Simulation summary

PBE0-D3(BJ) on r²SCAN+rVV10 geometries run on hydrogenated amorphous silicon carbonitride (SiCN:H) with 21% H (modelled as Si46N32C26H28), reaction Si-N + H2O → Si-OH + H-N of one molecule with one Si-N bond, at one 1.79 Å bond picked as typical, with the attacked Si bonded to 4 N, and the leaving N to 3 Si at angles of 115° and 124° to the bond (remark: not checked against measurements; the glass is a bond-switching model; other bonds change too; this glass's gap and easiest reactions may be those of defects) finished: energy of the molecular precursor state relative to the gas-phase molecule plus the empty glass = 0.30 eV
HSE06 run on ScNiAl2 (space group Cmcm) (remark: not checked against measurements) finished: ballistic-limit conductance per cross-sectional area, current crossing the (001) plane = 0.355 ×10¹⁵ S/m², ballistic-limit conductance per cross-sectional area, current crossing the (100) plane = 0.550 ×10¹⁵ S/m², ballistic-limit conductance per cross-sectional area, current crossing the (010) plane = 0.415 ×10¹⁵ S/m², ballistic-limit conductance per cross-sectional area, current crossing the (110) plane = 0.558 ×10¹⁵ S/m², ballistic-limit conductance per cross-sectional area, current crossing the (101) plane = 0.505 ×10¹⁵ S/m², ballistic-limit conductance per cross-sectional area, current crossing the (011) plane = 0.411 ×10¹⁵ S/m²
CCSD(T)//PBE0-D3(BJ) run on gas-phase reaction BH2(tBu) → BH3 + Me2C=CH2 (remark: not checked against measurements) finished: ΔrH(298 K) = 109.8 kJ/mol
optB88-vdW on rev-vdW-DF2 geometries run on (110) face of bare molybdenum, ordered monolayer of the amine C8H19N (R-NH2 → RNH2*, R = octyl), coverage 4.77 molecules nm⁻², 1 per surface cell (remark: this kind of calculation missed its lab check; such changes were mostly too negative; noisy by about 0.05 eV) finished: work function change upon coating = -2.71 eV
ωB97M-V/SMD//B3LYP-D4 run on formation of H2O and GaCl2(OAsH2)(H2O) from H2O2 and GaCl2(AsH2)(H2O) in aqueous solution, solutes in molecular (undissociated) form, 1 M in pure water, implicit solvation only (remark: checked against only a few measurements) finished: Gibbs free energy of reaction at 25 °C = -313.2 kJ/mol, ΔE_rxn (electronic) = -322.6 kJ/mol
HSE06 run on interstitial O in non-crystalline InGaZnO4, at a site where it rests at charge 0 as a peroxide ion, with O bonded to In at 2.12 Å, In at 2.16 Å, and O bonded to In at 2.11 Å, Fermi level at the conduction band minimum, against ½O2 (remark: a learned potential made the glass; not checked against measurements, and a related check on crystals missed; a single hole may be bound too weakly; one site in one model) finished: formation energy in charge state -1 = -0.01 eV
DD-PBE0 on HSE06 geometries run on elemental silicon-I, complex of carbon on a lattice site and platinum on a lattice site, charge -1, spin 1/2, about Cs symmetry, nucleus: Si with 3 Si at 2.37 Å and 1 Pt at 2.40 Å, 2.4 Å from the atom with the most spin (remark: rough, as it's sensitive to the k-mesh; the isotropic part lacks core polarization) finished: isotropic HFCC of ²⁹Si = -159 MHz, anisotropic HF interaction constant b for ²⁹Si (defined by A∥ = a + 2b) = -17.6 MHz
LAK on r²SCAN geometries run on As-doped Ge (Fd-3m, 3.12 at.% substitutional As, 1.4×10²¹ cm⁻³), neutral dopants arranged periodically, fixed undoped r2SCAN cell, without spin-orbit interaction, Ec evaluated at L (remark: not checked against measurements; the sampled k-points may miss some valleys) finished: Fermi energy measured from the bottom of the conduction band in the dopant-free host with as many added electrons and a uniform neutralizing background = 0.483 eV
ωB97M-V//PBE0-D3(BJ) run on gas-phase reaction GeCl3(NMe2) → GeCl2(NMe2) + Cl finished: bond dissociation enthalpy (BDE) at 298 K = 368.8 kJ/mol, ΔG (298 K, 1 bar) = 326 kJ/mol, ΔG (500 K, 1 bar) = 297 kJ/mol, ΔG (700 K, 1 bar) = 267 kJ/mol
ωB97M-V/SMD//B3LYP-D4 run on second transition state in the aqueous cleavage of the Si-N bond of Si(NHSiH3)2F-NHSiH3 (a cluster model of silicon nitride) by acid hydrolysis with H3O⁺, 3 further explicit waters, etchant at 1 mol/L, associative path; at this point: H transfer finished: Wiberg bond order between the central Si and the leaving N = 0.80, intrinsic atomic orbital partial charge on the central silicon atom = 1.79 e, IAO partial charge of the leaving nitrogen atom = -1.16 e
RPBE on rescaled rev-vdW-DF2 geometries run on Cu(111) with subsurface interstitial B, most stable subsurface site at depths of 2.15 to 4.3 Å, 2.0 B per nm² (remark: the same calculation in rev-vdW-DF2 missed its lab check on pure metals) finished: incorporation energy of B with μ_B = E(BH3) − 3/2 E(H2) (gas-phase molecules, negative when exothermic) = 0.75 eV, energy referenced to boron adsorbed on the surface = -0.46 eV
r²SCAN+rVV10 run on MeCHO adsorbed on hydroxylated α-Al2O3(0001), with 15.3 bridging OH per nm², molecular adsorption, coverage 0.73 nm⁻² finished: shortest O-H···O hydrogen bond length, from surface H to acceptor O = 1.97 Å, maximum adsorption-induced C–O bond length change = 0.012 Å, maximum adsorption-induced C–H bond length change = -0.008 Å, largest Δr(C–C) upon adsorption = -0.004 Å
scalar-relativistic ωB97M-V run on Lu–Au pair (neutral atoms, isolated), lowest electronic state found, head-on collision, vs. center-of-mass energy (remark: not checked against measurements) finished: minimum approach distance at an energy of 1 eV = 1.963 Å, minimum approach distance at an energy of 3 eV = 1.880 Å, minimum approach distance at an energy of 10 eV = 1.708 Å, minimum approach distance at an energy of 30 eV = 1.492 Å, minimum approach distance at an energy of 100 eV = 1.226 Å, minimum approach distance at an energy of 300 eV = 0.994 Å
HSE06 + Boltzmann transport with a constant relaxation time run on AlPtCa (space group Pnma), r2SCAN-relaxed structure, b < a < c (remark: the same calculation in r2SCAN missed its lab check on Hall coefficients for a constant mean free path; the mean Hall coefficient's sign depends on the scattering that is assumed; so anisotropic that a polycrystal's value can lie far from the mean) finished: ordinary low-field Hall coefficient RH for B ∥ a at 295 K (negative for electrons) = 4.01 ×10⁻¹⁰ m³/C, ordinary Hall coefficient for B ∥ b and ωcτ ≪ 1 at 295 K (RH < 0 for electrons) = -0.211 ×10⁻¹⁰ m³/C, low-field ordinary RH (295 K, H ∥ c) = 2.75 ×10⁻¹⁰ m³/C, ordinary Hall coefficient R0 in the weak-field limit at 295 K, averaged over directions (negative for electron-like carriers) = 2.19 ×10⁻¹⁰ m³/C
rev-vdW-DF2 on r²SCAN+rVV10 geometries run on amorphous SiBCN with 8% H (modelled as Si28B24N54C8H10), one He atom, at one cell's bottleneck, in a ring of 8 Si, 3 B and 11 N atoms, centred 1.95 Å from the nearest atom of the undisturbed glass, closest contact He to H 1.99 Å (remark: not checked against measurements; the glass is a bond-switching model) finished: permeation activation energy EP (maximum along the most favorable pathway through the glass, measured from the free gas) = 0.29 eV, ETS − E_min for diffusion (TS: highest point of the easiest path through the glass, min: lowest-energy site) = 0.35 eV
ωB97M-V/SMD//B3LYP-D4 run on the aqueous cleavage of the Si-O bond of Si(OH)F2-OSiH3 (a cluster model of SiO2) by water, 3 further explicit waters, in pure water, associative path (remark: this method missed its lab check; in ωB97M-V/SMD it lies below a neighboring minimum, so is no barrier from that side) finished: Gibbs energy ΔG of transition state 2 (transfer of hydrogen) relative to the infinitely separated reactants at 25 °C = 26.8 kJ/mol